Simulation summary

| Compound | Space group | Case | Method | Result | measured |
|---|---|---|---|---|---|
| Sr2ZrTiO6 | C2/m | - | revPBE0 | calculated smallest direct gap 5.001 eV | - |
| V6Mo3MnCr2 | Cmmm | - | DFT (r2SCAN) | lowest optical phonon at the zone centre (negative if imaginary) 152.3 cm⁻¹ | - |
| MoRh | P21/m | - | SCAN+rVV10 | calculated band gap 0.0 eV | MoRh (phase not stated): band gap = 0 eV (a metal, no gap) |
| Zn$_2$MgS$_2$Te | Imm2 | uniaxial [100] strain of -0.8% | DFT (r2SCAN) | lattice constant a 4.000 Å; lattice constant b 4.082 Å; lattice constant c 17.22 Å; density 4.097 g/cm³; mean distance to the nearest neighbour 2.426 Å; shortest distance from S to its first shell of neighbours 2.376 Å | - |